r2SCAN meta-GGA gives a Cd-for-In substitution (CdIn) in Pt$_8$In$_2$P in #65 (1 in every 6 substituted) a density of states within about 0.4 eV of the Fermi level of 0.486 states/eV per atom. r2SCAN meta-GGA gives ScPdCu$_4$ in #216 a density of states within about 0.4 eV of the Fermi level of 0.522 states/eV per atom. r2SCAN meta-GGA gives a neutral vacancy on the O sublattice (VO) (site 2 of 2) in Rh$_2$MoO$_6$ in #136 (36 atoms per supercell) a density of states within about 0.4 eV of the Fermi level of 0.277 states/eV per atom. WC predicts that a Hf-for-Ti substitution (HfTi) (site 1 of 3) in Ti$_5$Ga$_2$N$_3$ in #166 (Hf doping level: 20%) has a density of states within about 0.4 eV of the Fermi level of 0.458 states/eV per atom.